First-principles data

According to PBE, the (111) face-centered cubic gold surface (thickness t = 18.8 Å) has a density of states within about 0.2 eV of the Fermi level of 0.291 states/eV per atom.
According to r2SCAN, an ultrathin sheet of MoSTe [R3m, no. 160] (2-layer) (remark: doubtful) has an electron affinity of 6.0 eV.
According to PBE+D3(BJ), an ultrathin sheet of Ge$_2$MoCrTe$_6$ [R3, no. 146] (number of layers: 1) has an electron affinity of 4.8 eV.
According to RPBE, a Se substitutional on Sb (SeSb) in ordered NaMgSb$_{0.5}$As$_{0.5}$ [Pmma, no. 51] (1/4 substitution) has a calculated widest gap near the Fermi level of 0.826 eV and a calculated gap between filled and empty levels of 0.000 eV.
At the PBEsol level, a Ni substitutional on Fe (NiFe) in NaFe$_4$Sb$_{12}$ skutterudite (dopant: Ni, 12.5%) shows a density of states within about 0.4 eV of the Fermi level of 0.655 states/eV per atom, a spin polarisation near the Fermi level of -44.87 %, a net spin moment of the cell of 3.91 μB and a largest spin moment on one atom of 0.758 μB.
At the PBEsol0 level, neutral Sc on the Al site (ScAl) in ordered Sc$_{0.5}$In$_{0.25}$Al$_{0.25}$N [Cm, no. 8] (periodic cell with 32 atoms) shows a calculated widest gap near the Fermi level of 3.020 eV and a calculated gap between filled and empty levels of 3.020 eV.
According to PBE, the (110) TiWMoNi surface [F-43m, no. 216] (thickness t = 4.4 Å) has a surface energy of 2.2 J/m².
According to LDA, the (11-20) surface of InAlNSb [R3m] (5.8 Å film) has a work function of 4.9 eV.